We ran r2SCAN+rVV10 on a neutral Zn monovacancy in ZnInAsSe (No. 160) and found that its vacancy-induced change in total magnetic moment is 0.00 Bohr magnetons.